According to DFT (r2SCAN), Ba6IrAg2Au (P21/c) has a resistivity × MFP, worst axis of 70.4 ×10⁻¹⁶ Ω m². According to r2SCAN+rVV10, cubic Cs2PdCl6 (Fm-3m) has an avg. Bader charge (Cs) of 0.87 e, an avg. Bader charge (Pd) of 1.04 e and an avg. Bader charge (Cl) of -0.46 e. At the DFT (r2SCAN) level, ScNbH4 (P4/mmm) shows an optical reflectivity R at 450 nm of 44 %, an optical reflectivity R at 550 nm of 45 %, an optical reflectivity R at 633 nm of 45 % and an optical reflectivity R at 650 nm of 46 %. According to DFT (r2SCAN), trigonal CaMgPd2Al2 (P-3m1) has an avg. Bader charge (Ca) of 1.43 e, an avg. Bader charge (Mg) of 1.58 e, an avg. Bader charge (Pd) of -2.51 e and an avg. Bader charge (Al) of 1.01 e. According to DFT (r2SCAN), monoclinic BaBiO3 (C2/m) has an avg. Bader charge (Ba) of 1.60 e, an avg. Bader charge (Bi) of 2.17 e and an avg. Bader charge (O) of -1.26 e. At the hybrid DFT (HSE06) level, orthorhombic BiCmRu2O7 (Imma) shows a calculated band gap Eg of 0.85 eV. According to r2SCAN+U, CoSn(BO3)2 (R-3) has an elastic constant C11 of 354 GPa, an elastic constant C12 of 133 GPa, an elastic constant C13 of 101 GPa, an elastic constant C33 of 208 GPa, an elastic constant C44 of 66.6 GPa and an elastic constant C14 of 19.6 GPa. According to r2SCAN+rVV10, BaAuSbTe3 (P21/m) has an elastic constant C11 of 40.0 GPa, an elastic constant C12 of 28.1 GPa, an elastic constant C13 of 26.1 GPa, an elastic constant C22 of 75.1 GPa, an elastic constant C23 of 20.0 GPa and an elastic constant C33 of 66.6 GPa. At the DFT (r2SCAN) level, cubic Ba2YHfO6 (Fm-3m) shows a Ba-5d N(EF) per eV per Ba atom of 0.045, an Y-4d N(EF) per eV per Y atom of 0.025, a Hf-5d N(EF) per eV per Hf atom of 0.012 and an O-2p N(EF) per eV per O atom of 0.84. According to DFT (r2SCAN), orthorhombic Ca2CuP (Amm2) has an interband ε2 averaged over 800–2500 nm of 11. At the DFT (r2SCAN) level, cubic CoN (F-43m) shows a Re εr at 633 nm wavelength of -14 and an ε2 at 633 nm of 26. According to DFT (r2SCAN), tetragonal Ti6Ga2N (I4/mmm) has a bare plasma frequency ωpl of 1.78 eV, a square root of the mean-square Fermi velocity of 1.74 ×10⁵ m/s, a product of electrical resistivity ρ and carrier mean free path λ of 29.2 ×10⁻¹⁶ Ω m², a ħω_p,min of 1.41 eV, a highest plasma frequency ωp in any direction of 1.94 eV and a ρλ product along the best axis of 25.4 ×10⁻¹⁶ Ω m².